Calculated properties

PBEsol predicts that rhombohedral FeBiO₃ (R3c, No. 161) has a theoretical max. energy gap near EF of 1.004 eV and a theoretical ε(lowest unoccupied) − ε(highest occupied) of 1.004 eV.
HSE06 predicts that Cu₇InO₄ (C2/m, No. 12) has a theoretical max. energy gap near EF of 1.168 eV and a theoretical ε(lowest unoccupied) − ε(highest occupied) of 1.168 eV.
HSE06@PBE predicts that a neutral Si vacancy (site 2 of 2) in HfSnGe2Si2N8 (P1) (28-atom cell) has a theoretical max. energy gap near EF of 1.045 eV, a theoretical ε(lowest unoccupied) − ε(highest occupied) of 1.045 eV, a total spin magnetic moment of the cell of 4 μB and a largest local magnetic moment (spin contribution) of 0.289 μB.
HSEsol predicts that Ga₂Tl₂SSe₃ (P3m1, No. 156) has a theoretical max. energy gap near EF of 0.410 eV and a theoretical ε(lowest unoccupied) − ε(highest occupied) of 0.410 eV.
LAK predicts that a neutral In vacancy in InGaCdO4 (R3m) (28-atom cell) has a theoretical max. energy gap near EF of 1.325 eV and a theoretical ε(lowest unoccupied) − ε(highest occupied) of 0.000 eV.
When undoped GeS (orthorhombic, Pnma) is measured, the band gap is 1.74 eV (4.2 K). PBE0@PBE predicts that a Se substitutional on S (Se_S) in orthorhombic GeS (Pnma, No. 62) (1/16 substitution) has a theoretical max. energy gap near EF of 2.375 eV and a theoretical ε(lowest unoccupied) − ε(highest occupied) of 2.375 eV.
Experimentally, undoped HfO2 (phase not stated) has a band gap of 5.8 eV (approximate). PBE predicts that a N substitutional on O (N_O) in t-HfO₂ (1/16 substitution) has a theoretical max. energy gap near EF of 3.120 eV and a theoretical ε(lowest unoccupied) − ε(highest occupied) of 0.469 eV.
HSE06 predicts that Na₆O₂BrCl (Fm3̄m, No. 225) has a theoretical max. energy gap near EF of 3.540 eV and a theoretical ε(lowest unoccupied) − ε(highest occupied) of 3.540 eV.
HSE06@PBE gives AlGa₃P₃As (Amm2, No. 38) a theoretical max. energy gap near EF of 2.038 eV and a theoretical ε(lowest unoccupied) − ε(highest occupied) of 2.038 eV.
PBEsol predicts that ZrGe₃O₈ (Immm, No. 71) has a theoretical max. energy gap near EF of 1.580 eV and a theoretical ε(lowest unoccupied) − ε(highest occupied) of 1.580 eV.
PBEsol predicts that a neutral Br vacancy (4-fold site) in RbAuIBr2 (P-1) (30-atom cell) has a theoretical max. energy gap near EF of 1.034 eV and a theoretical ε(lowest unoccupied) − ε(highest occupied) of 0.000 eV.
HSE06 gives a Bi substitutional on Zn (Bi_Zn) in Zn₂MgTe₃ (Imm2, No. 44) (1/10 substitution) (remark: doubtful) a theoretical max. energy gap near EF of 1.221 eV.